| compound | symmetry | case | method | remark | result |
|---|---|---|---|---|---|
| Ag3InGa2Se6 | I-4 | - | G0W0 from r2SCAN | - | complexity factor of the holes by G0W0 1.0; hole mass by G0W0, in the lightest direction 0.39 mₑ; hole mass by G0W0, in the heaviest direction 0.79 mₑ; assured complexity factor of the holes by G0W0 1.0; assured density-of-states mass of the holes by G0W0 0.60 mₑ |
| Cu₂HgSnTeS₃ | Cm, monoclinic | - | r2SCAN | - | shear modulus 23 GPa; Young's modulus 61 GPa |
| Ba₂CuSi₂O₇ | P4̄2₁m, tetragonal | double counting: following, kelvin: 600 | r2SCAN+DMFT at 600 K, paramagnetic | - | paramagnet's gap by DMFT 4.3 eV; paramagnet's largest lasting local moment along one axis by DMFT 0.91 μB; largest instantaneous local moment along one axis by DMFT 0.96 μB |
| MgNi₂Sb | Fm3̄m, cubic | (110)-oriented surface, no spin | r2SCAN | - | work function 4.11 eV |
| CuMg₂InS₄ | Pmn2₁, orthorhombic | - | r2SCAN+rVV10 | - | volume 21.8 Å³/atom |
| La4Te3 | Cmmm | - | r2SCAN | - | volume 37.2 Å³/atom |
| olivine MgMnSiO₄ | - | (100)-oriented surface | r2SCAN+U | - | surface energy 0.92 J/m2 |
| Ca₃ZnO₄ | Cm, monoclinic | - | HSE06 | - | calculated band gap 3.78 eV |
| Tm₂CdIn₅ | Pbam, orthorhombic | - | r2SCAN | 4f moments left out | magnetic moment 0.00 μB/atom |
| Sc₈C₃N | R3̄m, rhombohedral | - | r2SCAN | - | volume 17.2 Å³/atom |
| PbGeS3 | P21/c | - | r2SCAN+rVV10 | - | bulk modulus 27 GPa |
| Nb₂Se₃ | P2₁/m, monoclinic | (101̄)-oriented surface | r2SCAN+rVV10 | - | surface energy 0.35 J/m2 |
| Mg₂HgTe₃ | Imm2, orthorhombic | (100)-oriented surface | r2SCAN | - | surface energy 0.26 J/m2 |
| Y₃ZrO₆ | R3̄, rhombohedral | (213̄4)-oriented surface | r2SCAN+rVV10 | - | surface energy 1.26 J/m2 |
| CaZnOSe | P63mc | - | TASK | - | calculated excess of the least direct gap over the band gap in TASK 0.00 eV |
| Sn₅W₈O₂₂ | P6₃/m, hexagonal | - | HSE06 with spin-orbit coupling where it matters, over all directions | - | electron effective mass 4.68 m_e |
| La₆FeSn₂ | Fm3̄m, cubic | - | r2SCAN | - | shear modulus 22 GPa; Young's modulus 55 GPa |
| KV3O7 | C2/m | (10-1) surface | r2SCAN | - | surface energy 0.47 J/m2 |
| Ru3Rh | P63/mmc | (20-21) surface | r2SCAN | - | surface energy 2.97 J/m2 |
| MgMnTe₂ | P4̄m2, tetragonal | temperature: 300 | Boltzmann equation in PET-OMat, on a structure that the potential relaxed and DFT didn't | without scattering by spins | mean lattice thermal conductivity at 300 K by the Boltzmann equation in a learned potential 10.49 W/(m K); lattice thermal conductivity in its best direction at 300 K by the Boltzmann equation in a learned potential 10.56 W/(m K); lattice thermal conductivity in its worst direction at 300 K by the Boltzmann equation in a learned potential 10.35 W/(m K); ratio of the best direction's lattice thermal conductivity to the worst's at 300 K by the Boltzmann equation in a learned potential 1.02; mean lattice thermal conductivity with one isotope of each element at 300 K by the Boltzmann equation in a learned potential 10.79 W/(m K); lattice thermal conductivity along a at 300 K by the Boltzmann equation in a learned potential 10.56 W/(m K) |
| CdZnSe2 | P-4m2 | - | r2SCAN | - | volume 25.6 Å³/atom |
| CsTlCaO3 | C2/c | - | r2SCAN | - | bulk modulus 74 GPa |
| Cs₂InH₅ | P4/mmm, tetragonal | - | r2SCAN+rVV10 | - | formation energy -0.19 eV/atom |
| YWN₂ | Pnma, orthorhombic | (101)-oriented surface | r2SCAN+rVV10 | - | surface energy 2.38 J/m2 |
| Er3O4Cl | Cmcm | - | r2SCAN | - | electronic permittivity 3.58; lowest optical vibration at Γ 44 cm⁻¹; highest vibration at Γ, with the longitudinal shift 660 cm⁻¹ |
| In₂AlP₃ | Imm2, orthorhombic | - | r2SCAN | - | shear modulus 39 GPa; Young's modulus 101 GPa |
| NdMg₄Ga₂ | Cmmm, orthorhombic | - | r2SCAN | - | bulk modulus 53 GPa |
| AuPO₄ | C2/c, monoclinic | - | r2SCAN+rVV10 | - | volume 13.5 Å³/atom |
| Pm₆ZnSe₄ | Cmcm, orthorhombic | - | r2SCAN+rVV10 | 4f moments left out; the magnetic order is undecided | largest atomic moment 0.08 μB; magnetisation 0.03 T; size of the spin polarisation at Fermi level 1 % |
| Sc₆Sb₅Se | C2/m, monoclinic | - | Ziman's formula (on r2SCAN's electron-phonon coupling, with PBEsol's spin-orbit correction) | - | rise of the phonon-limited resistivity with temperature at 300 K in r2SCAN, with any correction for spin-orbit coupling 0.372 % per K |
| Cu₂GeTe₂S | Cmc2₁, orthorhombic | - | HSE06 | - | calculated band gap 0.48 eV |
| B3 BeTe | - | temperature: 600, bands: hse06, carriers: electrons, doping: 19 | phonons at Γ and the response to a field (r2SCAN+rVV10) | - | static permittivity, as AMSET was given it 8.1; polar phonon's effective energy 62 meV |